Computed values

m-phase Hf0.5Zr0.5O2 (P21/c) containing barium at 3.12% and tantalum at 6.25% of all cations, cell and ions relaxed to zero stress, single Zr15Hf14Ta2BaO64 SQS cell by r²SCAN+rVV10 → monoclinic angle 98.8 degrees, average volume per cation 34.86 Å^3
m-phase HfO2 (P21/c) containing barium at 6.25% and tungsten at 6.25% of all cations, cell and ions relaxed to zero stress, single Hf28Ba2W2O64 SQS cell by r²SCAN+rVV10 → monoclinic angle 97.5 degrees, average volume per cation 35.68 Å^3
P21/c-phase Hf0.5Zr0.5O2 with 6.25% of the cation sites taken by La and 3.12% of the anion sites taken by H, cell and ions relaxed to zero stress, single Hf15Zr15La2O62H2 SQS cell by r²SCAN+rVV10 → monoclinic angle 98.5 degrees, average volume per cation 35.16 Å^3
HfO2:La (monoclinic P21/c, La = 12.5% of cations, compensating V_O = 3.12% of O sites, adjacent cation planes ⊥ polar-phase b filled sequentially with La), Hf28La4O62 supercell, zero stress by r²SCAN+rVV10 → monoclinic angle 97.4 degrees, average volume per cation 35.50 Å^3